DFT results

r²SCAN shifted to the HSE06 gap predicts that Bi1 Ga1 O3 (P21/c) has a refractive index at long wavelengths of 2.13, an electronic permittivity of 4.54, a refractive index at 589 nm of 2.20, a birefringence at long wavelengths of 0.095, a birefringence at 589 nm of 0.113 and a Abbe number of 23.
DFT (r2SCAN) predicts that Co1 La1 Mn1 Si2 (I-4m2) has a volume of 17.2 Å³/atom.
DFT (r2SCAN) gives Al1 In1 Y2 Zn1 (P21/m) a magnetisation of 0.058 T and a spin polarisation at Fermi level of 11 %.
DFT (r2SCAN) gives Mn3Pd3Au2 (Pmmm) a plasma frequency of 3.72 eV, a rms Fermi velocity of 6.25 ×10⁵ m/s, a resistivity times mean free path of 24.3 ×10⁻¹⁶ Ω m², a lowest plasma frequency of 2.98 eV, a highest plasma frequency of 4.05 eV and a resistivity times mean free path along best axis of 20.3 ×10⁻¹⁶ Ω m².
DFT (r2SCAN) predicts that C4 Nb4 Ta1 (I4/m) has a states at the Fermi level of 0.34 per eV per atom.
DFT (r2SCAN) predicts that Ag1 Ga2 Mg6 (C2/m) has a volume of 19.6 Å³/atom.
r²SCAN+rVV10 predicts that Am1 P2 S7 Tl2 (C2/m) has a net moment of 0.00 μB/atom.
DFT (r2SCAN) predicts that C2 Cr2 Fe1 (Cmcm) has an elastic constant (C11) of 533 GPa, an elastic constant (C12) of 109 GPa, an elastic constant (C13) of 125 GPa, an elastic constant (C22) of 412 GPa, an elastic constant (C23) of 87.1 GPa and an elastic constant (C33) of 276 GPa.
DFT (r2SCAN) gives Cs6 F12 V1 (R-3) a magnetisation of 0.022 T and a spin polarisation at Fermi level of -100 %.
DFT (r2SCAN) predicts that Al1 La1 O6 Te1 (P-31c) has a bulk over shear modulus of 2.28, a longitudinal sound speed of 6.56 km/s, a transverse sound speed of 3.45 km/s, a mean sound speed of 3.86 km/s, a Debye temperature of 489 K and a minimum lattice thermal conductivity of 1.4 W/(m K).
r²SCAN+U+rVV10 gives CsPmMnBr6 (P312) a net moment without 4f moments of 5 μB per formula unit and a magnetisation without 4f moments of 0.16 T.
DFT (r2SCAN) gives NbPtAuZn (P4mm) an electrons per atom (filled shells, Nb 4d) of 4.3, a band centre from the Fermi level (filled shells, Nb 4d) of -2.57 eV, an electrons per atom (filled shells, Pt 5d) of 9.0, a band centre from the Fermi level (filled shells, Pt 5d) of -4.02 eV, an electrons per atom (filled shells, Au 5d) of 9.6 and a band centre from the Fermi level (filled shells, Au 5d) of -5.31 eV.